Relaxed structures from a DFT study of F on Se's site in Ge4SeS3 (P-1)

They can include metastable forms and reference structures, such as a clean host or a free molecule. Learned potentials proposed many of the starting structures, and made any amorphous part.

A periodic cell (FGe72S54Se17, charge -1), relaxed in r2SCAN+rVV10:
144
Lattice="6.8548 8.5378 -10.6638 6.9353 8.5062 10.6651 10.3842 -8.4173 -10.6642" pbc="T T T"
Ge 14.654 1.176 -17.333
Ge 18.849 4.765 -14.658
Ge 14.242 -0.921 -14.617
Ge 16.472 1.838 -14.621
Ge 13.089 4.744 -14.641
Se 13.225 2.219 -14.407
S 16.6 -0.557 -14.26
S 15.463 5.09 -14.334
S 21.218 5.134 -14.343
S 11.465 -3.39 -12.282
S 13.739 -0.584 -12.26
S 10.29 2.251 -12.273
S 12.586 5.057 -12.276
S 18.373 5.076 -12.284
S 16.073 2.26 -12.246
Ge 11.346 -0.975 -11.99
Ge 10.185 4.676 -11.985
Ge 15.983 4.683 -11.975
Ge 13.696 1.831 -11.916
Ge 12.533 7.471 -11.921
Ge 18.326 7.498 -11.916
Ge 12.803 -4.375 -9.467
Ge 9.313 -1.661 -9.433
Ge 15.078 -1.618 -9.439
Ge 11.635 1.165 -9.369
Ge 17.417 1.184 -9.386
Ge 13.904 4.01 -9.432
Ge 8.103 4.118 -9.379
Ge 19.706 4.056 -9.429
Ge 10.427 6.8 -9.359
Ge 16.259 6.818 -9.364
Ge 10.897 -7.246 -9.301
Ge 22.149 6.865 -9.269
S 10.429 -4.858 -9.225
S 10.473 9.205 -9.244
S 12.686 -1.973 -9.131
S 9.243 0.758 -9.081
S 15.03 0.784 -9.076
S 11.527 3.583 -9.09
S 17.316 3.607 -9.097
S 13.86 6.421 -9.082
S 19.687 6.468 -9.073
S 16.174 9.235 -9.07
S 8.038 6.53 -8.898
S 22.235 9.25 -8.934
Ge 9.189 9.684 -7.224
S 7.604 -4.954 -7.043
Se 9.809 -2.108 -6.95
S 6.391 0.684 -7.023
S 12.152 0.747 -7.01
S 11.004 6.394 -7.006
S 16.777 6.408 -7.017
Ge 9.998 -4.655 -6.866
Se 8.614 3.6 -6.924
Se 14.392 3.614 -6.945
S 5.148 6.223 -6.914
Se 13.203 9.26 -6.938
Se 19.051 9.29 -6.938
Ge 6.536 -1.722 -6.74
Ge 12.304 -1.664 -6.747
Ge 8.759 1.069 -6.716
Ge 14.528 1.09 -6.704
Ge 5.33 3.849 -6.702
Ge 11.128 3.997 -6.72
Ge 16.905 4.004 -6.731
Ge 13.364 6.736 -6.712
Ge 19.16 6.762 -6.721
Ge 15.71 9.651 -6.704
F 6.929 8.52 -6.466
Ge 7.444 6.746 -6.418
Ge 8.472 -1.043 -3.963
Ge 14.238 -0.995 -3.957
Ge 5.042 1.861 -3.952
Ge 10.823 1.888 -3.972
Ge 16.597 1.93 -3.994
Ge 7.294 4.603 -3.951
Ge 13.055 4.659 -3.974
Ge 18.827 4.667 -3.974
Ge 9.633 7.55 -4.011
Ge 15.407 7.588 -3.984
Ge 11.851 10.31 -3.994
Ge 17.644 10.351 -3.974
Ge 14.222 13.245 -3.952
Se 15.559 5.061 -3.759
Se 8.608 10.641 -3.826
Se 14.368 10.709 -3.757
Se 5.182 -0.667 -3.738
Se 10.978 -0.643 -3.745
Se 16.741 -0.594 -3.736
S 7.429 2.204 -3.671
S 13.193 2.255 -3.677
Se 4.011 4.969 -3.725
Se 9.793 5.013 -3.746
S 12.01 7.905 -3.685
S 17.778 7.952 -3.687
S 16.595 13.604 -3.68
S 18.95 2.281 -3.646
S 2.26 -0.644 -1.594
S 8.057 -0.634 -1.598
S 13.844 -0.589 -1.587
S 4.593 2.163 -1.593
S 10.342 2.199 -1.604
S 16.102 2.238 -1.629
S 6.893 5.018 -1.588
S 12.647 5.069 -1.607
S 9.152 7.868 -1.62
S 14.914 7.91 -1.612
S 11.451 10.72 -1.621
S 13.744 13.555 -1.588
Ge 7.95 1.79 -1.313
Ge 13.733 1.837 -1.321
Ge 10.278 4.618 -1.258
Ge 16.03 4.646 -1.262
Ge 6.781 7.436 -1.262
Ge 12.526 7.494 -1.33
Ge 9.072 10.286 -1.32
Ge 14.846 10.326 -1.271
Ge 11.36 13.142 -1.318
Ge 2.166 1.756 -1.23
Ge 4.514 4.565 -1.241
Ge 13.675 16.011 -1.212
Ge 5.976 1.087 1.23
Ge 10.479 6.797 1.226
Ge 11.695 1.133 1.254
Ge 8.22 3.926 1.288
Ge 13.998 3.95 1.284
Ge 12.811 9.624 1.287
S 5.839 3.505 1.555
S 11.602 3.552 1.578
S 8.102 6.348 1.571
S 13.877 6.384 1.561
S 10.417 9.209 1.573
S 12.681 12.049 1.585
S 2.871 3.524 3.514
S 8.726 3.518 3.649
S 7.537 9.152 3.632
Se 5.164 6.336 3.707
Se 10.958 6.394 3.713
Se 9.756 12.024 3.725
Ge 5.238 3.779 3.9
Ge 11.102 3.867 3.94
Ge 7.666 6.745 3.935
Ge 9.904 9.503 3.944
Ge 9.6 7.472 6.704

A periodic cell (FGe32S24Se7, charge +1), relaxed in r2SCAN+rVV10 with forces of up to 0.13 eV/Å left:
64
Lattice="2.3529 -11.3034 -0.0003 -11.5463 -0.0593 -0.0006 -3.515 2.8268 -10.6645" pbc="T T T"
Ge -1.154 -7.229 -9.626
Ge -2.291 -1.733 -9.508
Ge -6.825 -7.438 -9.444
Ge -10.357 -4.612 -9.38
Ge -4.591 -4.605 -9.411
Ge -7.985 -1.811 -9.399
Ge -11.37 0.978 -9.395
Ge -5.566 1.022 -9.327
S -9.197 -7.91 -9.15
S -6.974 -5.033 -9.091
S -10.394 -2.206 -9.088
S -4.664 -2.179 -9.116
S -7.958 0.609 -9.055
S -13.792 0.652 -9.118
S -3.377 -7.863 -8.982
S -12.788 -4.927 -9.049
F -11.829 -7.578 -7.588
S -9.845 -5.103 -7.043
S -4.1 -4.969 -7.018
S -10.841 0.598 -7.022
S -4.993 0.554 -6.972
Se -6.348 -7.821 -6.942
Ge -10.011 -7.523 -6.898
Se -7.537 -2.208 -6.91
Se -1.799 -1.996 -6.934
Ge -2.632 0.701 -6.763
Ge -7.461 -4.758 -6.709
Ge -1.757 -4.602 -6.671
Ge -5.005 -1.875 -6.718
Ge -10.756 -1.791 -6.719
Ge -8.476 0.959 -6.704
Ge -3.862 -7.364 -6.622
Ge -4.119 -9.53 -3.984
Ge -7.695 -6.821 -3.97
Ge -11.072 -3.909 -3.964
Ge -5.328 -3.874 -3.965
Ge -8.841 -1.165 -3.978
Ge -9.885 -9.544 -3.919
Ge -1.943 -6.711 -3.918
Ge -3.091 -1.077 -3.937
Se -10.97 -6.435 -3.755
Se -6.336 -0.753 -3.755
S -7.511 -9.22 -3.654
S -1.746 -9.114 -3.704
Se -5.182 -6.408 -3.747
S -8.697 -3.568 -3.658
S -2.946 -3.478 -3.669
Se -12.122 -0.769 -3.741
S -4.576 -9.2 -1.611
S -8.074 -6.382 -1.602
S -2.316 -6.304 -1.556
S -5.776 -3.541 -1.597
S -0.021 -3.494 -1.586
S -9.23 -0.746 -1.613
S -3.477 -0.645 -1.592
S 1.161 -9.147 -1.52
Ge -6.959 -9.633 -1.313
Ge -1.27 -9.532 -1.34
Ge -10.449 -6.774 -1.268
Ge -8.162 -3.955 -1.308
Ge -2.427 -3.876 -1.302
Ge -11.605 -1.144 -1.276
Ge -5.85 -1.119 -1.264
Ge -4.692 -6.783 -1.239

A periodic cell (FGe32S24Se7, charge +1), relaxed in HSE06:
64
Lattice="2.3529 -11.3034 -0.0003 -11.5463 -0.0593 -0.0006 -3.515 2.8268 -10.6645" pbc="T T T"
Ge -1.36 -7.176 -10.014
Ge -6.88 -7.403 -9.412
Ge -10.338 -4.667 -9.356
Ge -4.613 -4.542 -9.363
Ge -8.008 -1.794 -9.38
Ge -2.267 -1.749 -9.382
Ge -11.41 0.97 -9.353
Ge -5.659 1.081 -9.351
S -9.242 -7.918 -9.065
S -3.516 -7.801 -9.101
S -12.761 -4.972 -9.107
S -6.996 -4.99 -9.057
S -10.389 -2.247 -9.063
S -4.65 -2.119 -9.057
S -13.8 0.618 -9.067
S -8.041 0.63 -9.058
F -11.591 -8.272 -7.054
S -9.858 -5.142 -7.014
S -4.098 -4.931 -7.019
S -10.884 0.57 -7.002
S -5.066 0.744 -7.009
Se -6.362 -7.801 -6.929
Se -7.537 -2.143 -6.897
Se -1.755 -2.125 -6.893
Ge -9.667 -7.558 -6.736
Ge -3.875 -7.313 -6.721
Ge -7.46 -4.696 -6.689
Ge -1.716 -4.659 -6.728
Ge -10.76 -1.837 -6.708
Ge -5.004 -1.698 -6.689
Ge -8.513 0.964 -6.71
Ge -2.667 1.077 -6.74
Ge -4.121 -9.516 -3.965
Ge -7.69 -6.791 -3.951
Ge -11.067 -3.924 -3.965
Ge -5.322 -3.854 -3.962
Ge -8.835 -1.152 -3.987
Ge -3.088 -1.089 -3.952
Ge -9.85 -9.592 -3.925
Ge -1.944 -6.719 -3.883
Se -10.96 -6.459 -3.71
Se -5.181 -6.388 -3.739
S -8.704 -3.55 -3.659
Se -12.103 -0.794 -3.747
Se -6.33 -0.736 -3.744
S -7.516 -9.201 -3.639
S -1.755 -9.116 -3.643
S -2.952 -3.481 -3.647
S -4.599 -9.183 -1.593
S -8.078 -6.347 -1.596
S -5.785 -3.531 -1.601
S -0.014 -3.51 -1.593
S -9.219 -0.731 -1.613
S -3.484 -0.651 -1.594
S 1.13 -9.124 -1.498
S -2.332 -6.289 -1.539
Ge -6.959 -9.627 -1.319
Ge -1.327 -9.56 -1.287
Ge -8.167 -3.923 -1.308
Ge -2.424 -3.865 -1.293
Ge -11.579 -1.177 -1.296
Ge -5.849 -1.121 -1.255
Ge -4.705 -6.751 -1.239
Ge -10.44 -6.705 -1.224

A periodic cell (FGe32S24Se7, net moment 1 μB), relaxed in HSE06:
64
Lattice="2.3529 -11.3034 -0.0003 -11.5463 -0.0593 -0.0006 -3.515 2.8268 -10.6645" pbc="T T T"
Ge -1.242 -7.388 -9.615
Ge -6.866 -7.415 -9.405
Ge -8.021 -1.794 -9.384
Ge -2.244 -1.746 -9.367
Ge -5.734 1.064 -9.355
Ge -10.299 -4.695 -9.291
Ge -4.574 -4.571 -9.332
Ge -11.433 1.037 -9.337
S -3.548 -7.803 -9.103
S -13.812 0.615 -9.087
S -8.105 0.635 -9.061
S -9.218 -7.871 -8.955
S -12.695 -5.092 -8.995
S -6.957 -4.999 -9.032
S -10.387 -2.259 -9.043
S -4.622 -2.144 -9.049
F -0.924 -8.132 -7.602
S -4.04 -4.962 -6.988
S -10.908 0.591 -6.996
S -5.163 0.712 -7.023
Se -6.344 -7.795 -6.917
S -9.785 -5.085 -6.946
Se -7.521 -2.135 -6.897
Se -1.752 -2.122 -6.883
Ge -2.811 1.431 -6.855
Ge -3.859 -7.364 -6.714
Ge -7.43 -4.687 -6.662
Ge -1.668 -4.652 -6.651
Ge -10.772 -1.806 -6.695
Ge -5.006 -1.685 -6.695
Ge -8.54 0.973 -6.697
Ge -9.594 -7.481 -6.589
Ge -4.136 -9.498 -3.956
Ge -7.696 -6.781 -3.971
Ge -8.852 -1.133 -3.953
Ge -9.909 -9.541 -3.9
Ge -1.931 -6.707 -3.903
Ge -11.072 -3.904 -3.948
Ge -5.315 -3.857 -3.95
Ge -3.076 -1.08 -3.949
S -1.766 -9.101 -3.67
Se -10.941 -6.436 -3.701
Se -5.164 -6.385 -3.733
Se -12.105 -0.769 -3.725
Se -6.344 -0.721 -3.732
S -7.541 -9.176 -3.642
S -8.712 -3.531 -3.632
S -2.949 -3.471 -3.64
S -4.6 -9.167 -1.588
S -8.086 -6.345 -1.575
S -5.792 -3.518 -1.591
S -0.014 -3.505 -1.582
S -9.239 -0.686 -1.59
S -3.489 -0.637 -1.593
S 1.157 -9.152 -1.515
S -2.325 -6.286 -1.546
Ge -6.983 -9.569 -1.304
Ge -1.262 -9.532 -1.303
Ge -8.175 -3.928 -1.28
Ge -2.412 -3.869 -1.284
Ge -11.6 -1.16 -1.259
Ge -10.44 -6.777 -1.215
Ge -4.69 -6.741 -1.234
Ge -5.853 -1.101 -1.244

A periodic cell (FGe32S24Se7, charge -1), relaxed in HSE06 with forces of up to 0.21 eV/Å left:
64
Lattice="2.3529 -11.3034 -0.0003 -11.5463 -0.0593 -0.0006 -3.515 2.8268 -10.6645" pbc="T T T"
Ge -6.724 -7.455 -9.404
Ge -4.488 -4.602 -9.381
Ge -10.305 -4.484 -9.447
Ge -8.017 -1.724 -9.407
Ge -12.221 -7.363 -9.305
Ge -2.266 -1.591 -9.336
Ge -11.496 1.039 -9.335
S -9.093 -7.861 -9.212
S -12.68 -4.961 -9.219
Ge -5.537 1.051 -9.24
S -6.874 -5.039 -9.096
S -4.622 -2.178 -9.065
S -10.409 -2.09 -9.097
S -7.998 0.673 -9.045
S -3.109 -7.87 -8.89
S -13.885 0.759 -8.872
Ge -10.41 -7.367 -7.222
S -9.856 -5.001 -7.149
S -3.94 -5.007 -7.051
S -10.895 0.66 -7.001
Se -6.285 -7.804 -6.933
Ge -1.551 -4.686 -6.869
Se -7.552 -2.217 -6.938
Se -1.739 -2.138 -6.893
S -5.222 0.495 -6.907
Ge -7.489 -4.758 -6.766
Ge -5.04 -1.882 -6.695
Ge -10.777 -1.732 -6.719
Ge -8.525 0.977 -6.699
Ge -3.77 -7.399 -6.632
F -1.076 -8.504 -6.458
Ge -2.932 1.03 -6.399
Ge -9.928 -9.506 -3.996
Ge -7.693 -6.797 -3.984
Ge -4.154 -9.513 -3.934
Ge -1.919 -6.746 -3.928
Ge -11.113 -3.86 -3.938
Ge -5.297 -3.885 -3.941
Ge -8.88 -1.101 -3.945
Ge -3.071 -1.122 -3.924
Se -10.942 -6.399 -3.786
Se -5.165 -6.408 -3.731
S -8.744 -3.497 -3.663
Se -12.125 -0.738 -3.729
Se -6.362 -0.743 -3.707
S -7.57 -9.171 -3.609
S -1.787 -9.149 -3.614
S -2.93 -3.518 -3.616
S -4.577 -9.191 -1.589
S 1.129 -9.118 -1.625
S -8.099 -6.327 -1.63
S -2.28 -6.32 -1.557
S -5.797 -3.53 -1.597
S -0.015 -3.475 -1.577
S -9.28 -0.674 -1.583
S -3.464 -0.661 -1.576
Ge -1.234 -9.541 -1.287
Ge -10.48 -6.773 -1.296
Ge -8.202 -3.918 -1.319
Ge -2.384 -3.899 -1.269
Ge -7.006 -9.578 -1.222
Ge -4.65 -6.786 -1.238
Ge -11.644 -1.066 -1.214
Ge -5.837 -1.116 -1.237

A periodic cell (FGe32S24Se7, charge +1), relaxed in DD-RSH-CAM:
64
Lattice="2.3529 -11.3034 -0.0003 -11.5463 -0.0593 -0.0006 -3.515 2.8268 -10.6645" pbc="T T T"
Ge -1.354 -7.181 -10.021
Ge -6.884 -7.403 -9.421
Ge -10.338 -4.668 -9.36
Ge -4.614 -4.542 -9.369
Ge -8.01 -1.794 -9.389
Ge -2.269 -1.747 -9.389
Ge -11.41 0.969 -9.36
Ge -5.658 1.079 -9.355
S -9.248 -7.918 -9.07
S -3.516 -7.804 -9.101
S -12.761 -4.97 -9.111
S -6.999 -4.988 -9.061
S -10.393 -2.246 -9.066
S -4.653 -2.117 -9.059
S -13.802 0.622 -9.073
S -8.043 0.631 -9.064
F -11.57 -8.289 -7.048
S -9.861 -5.145 -7.012
S -4.099 -4.929 -7.018
S -10.884 0.57 -7.003
S -5.063 0.747 -7.007
Se -6.368 -7.799 -6.929
Se -7.542 -2.14 -6.896
Se -1.758 -2.12 -6.891
Ge -9.673 -7.562 -6.732
Ge -3.876 -7.313 -6.717
Ge -7.461 -4.698 -6.685
Ge -1.716 -4.658 -6.726
Ge -10.759 -1.837 -6.704
Ge -5.003 -1.697 -6.683
Ge -8.513 0.962 -6.708
Ge -2.664 1.082 -6.739
Ge -4.122 -9.515 -3.97
Ge -7.692 -6.791 -3.956
Ge -11.069 -3.924 -3.969
Ge -5.324 -3.853 -3.966
Ge -8.837 -1.151 -3.993
Ge -3.09 -1.088 -3.957
Ge -9.852 -9.59 -3.934
Ge -1.947 -6.716 -3.884
Se -10.957 -6.463 -3.709
Se -5.178 -6.391 -3.74
S -8.705 -3.55 -3.66
Se -12.1 -0.797 -3.749
Se -6.327 -0.738 -3.743
S -7.517 -9.201 -3.641
S -1.755 -9.115 -3.646
S -2.953 -3.481 -3.648
S -4.596 -9.184 -1.589
S -8.074 -6.346 -1.594
S -5.783 -3.533 -1.597
S -0.013 -3.512 -1.589
S -9.216 -0.731 -1.611
S -3.48 -0.65 -1.591
S 1.131 -9.124 -1.498
S -2.33 -6.288 -1.532
Ge -6.959 -9.626 -1.314
Ge -1.328 -9.558 -1.282
Ge -8.168 -3.921 -1.302
Ge -2.426 -3.862 -1.286
Ge -11.578 -1.177 -1.29
Ge -4.703 -6.751 -1.229
Ge -10.438 -6.704 -1.213
Ge -5.846 -1.121 -1.245

A periodic cell (FGe32S24Se7, net moment 1 μB), relaxed in DD-RSH-CAM with forces of up to 0.10 eV/Å left:
64
Lattice="2.3529 -11.3034 -0.0003 -11.5463 -0.0593 -0.0006 -3.515 2.8268 -10.6645" pbc="T T T"
Ge -1.245 -7.383 -9.619
Ge -6.874 -7.404 -9.41
Ge -8.043 -1.792 -9.385
Ge -2.26 -1.749 -9.375
Ge -5.736 1.069 -9.361
Ge -10.3 -4.694 -9.294
Ge -4.57 -4.569 -9.338
Ge -11.425 1.038 -9.345
S -3.562 -7.796 -9.104
S -4.644 -2.139 -9.054
S -13.812 0.616 -9.108
S -8.108 0.637 -9.069
S -9.225 -7.871 -8.955
S -12.701 -5.076 -9.001
S -6.957 -4.989 -9.035
S -10.409 -2.257 -9.046
F -0.93 -8.148 -7.633
S -4.054 -4.965 -6.985
S -10.913 0.594 -6.996
S -5.158 0.719 -7.024
Se -6.352 -7.804 -6.921
S -9.787 -5.091 -6.935
Se -7.517 -2.134 -6.899
Se -1.748 -2.102 -6.886
Ge -2.81 1.453 -6.876
Ge -3.864 -7.369 -6.704
Ge -7.429 -4.694 -6.656
Ge -1.678 -4.638 -6.651
Ge -10.764 -1.805 -6.684
Ge -4.999 -1.684 -6.684
Ge -8.538 0.957 -6.695
Ge -9.59 -7.481 -6.58
Ge -4.133 -9.493 -3.963
Ge -7.703 -6.774 -3.978
Ge -5.317 -3.856 -3.956
Ge -8.853 -1.13 -3.961
Ge -3.079 -1.082 -3.953
Ge -9.902 -9.543 -3.898
Ge -1.947 -6.696 -3.892
Ge -11.069 -3.911 -3.948
S -1.763 -9.094 -3.672
Se -10.942 -6.448 -3.694
Se -5.16 -6.393 -3.733
Se -12.102 -0.782 -3.725
Se -6.339 -0.723 -3.735
S -7.535 -9.17 -3.643
S -8.709 -3.527 -3.633
S -2.947 -3.476 -3.64
S -4.593 -9.179 -1.583
S -8.072 -6.349 -1.568
S -5.786 -3.527 -1.588
S -0.009 -3.504 -1.575
S -9.227 -0.692 -1.586
S -3.477 -0.645 -1.589
S 1.165 -9.159 -1.507
S -2.313 -6.288 -1.525
Ge -6.981 -9.572 -1.303
Ge -1.262 -9.537 -1.298
Ge -8.174 -3.934 -1.275
Ge -2.411 -3.868 -1.276
Ge -11.592 -1.157 -1.252
Ge -10.428 -6.778 -1.203
Ge -4.684 -6.751 -1.226
Ge -5.845 -1.106 -1.24

A periodic cell (FGe32S24Se7, charge -1), relaxed in DD-RSH-CAM with forces of up to 0.30 eV/Å left:
64
Lattice="2.3529 -11.3034 -0.0003 -11.5463 -0.0593 -0.0006 -3.515 2.8268 -10.6645" pbc="T T T"
Ge -10.304 -4.485 -9.454
Ge -6.725 -7.456 -9.412
Ge -4.486 -4.603 -9.389
Ge -8.02 -1.722 -9.417
Ge -12.234 -7.371 -9.313
Ge -2.27 -1.592 -9.344
Ge -11.495 1.038 -9.339
S -9.101 -7.858 -9.21
S -12.683 -4.965 -9.225
Ge -5.536 1.047 -9.247
S -6.875 -5.037 -9.102
S -4.627 -2.178 -9.068
S -10.415 -2.09 -9.099
S -7.999 0.677 -9.051
S -3.114 -7.872 -8.893
S -13.888 0.762 -8.876
Ge -10.409 -7.362 -7.212
S -9.854 -5.001 -7.146
S -3.938 -5.007 -7.051
S -10.892 0.661 -6.998
Se -6.284 -7.8 -6.931
Ge -1.551 -4.686 -6.867
Se -7.555 -2.216 -6.939
Se -1.743 -2.137 -6.892
S -5.221 0.498 -6.906
Ge -7.484 -4.76 -6.763
Ge -5.037 -1.88 -6.689
Ge -10.777 -1.732 -6.713
Ge -8.521 0.976 -6.696
Ge -3.764 -7.4 -6.625
F -1.076 -8.518 -6.465
Ge -2.934 1.043 -6.398
Ge -9.933 -9.505 -3.999
Ge -7.693 -6.797 -3.988
Ge -4.156 -9.511 -3.937
Ge -1.918 -6.744 -3.932
Ge -11.114 -3.858 -3.939
Ge -5.297 -3.884 -3.942
Ge -8.881 -1.101 -3.949
Ge -3.07 -1.121 -3.93
Se -10.934 -6.401 -3.787
Se -5.158 -6.411 -3.734
S -8.744 -3.498 -3.665
Se -12.12 -0.739 -3.734
Se -6.36 -0.745 -3.706
S -7.574 -9.173 -3.605
S -1.787 -9.147 -3.624
S -2.93 -3.518 -3.616
S -4.574 -9.194 -1.584
S 1.129 -9.121 -1.619
S -8.096 -6.328 -1.625
S -2.277 -6.32 -1.551
S -5.796 -3.532 -1.59
S -0.01 -3.478 -1.57
S -9.277 -0.674 -1.578
S -3.458 -0.658 -1.575
Ge -1.238 -9.537 -1.288
Ge -10.48 -6.774 -1.287
Ge -8.205 -3.916 -1.313
Ge -2.383 -3.898 -1.263
Ge -7.006 -9.577 -1.215
Ge -4.648 -6.786 -1.23
Ge -11.644 -1.066 -1.207
Ge -5.832 -1.115 -1.228
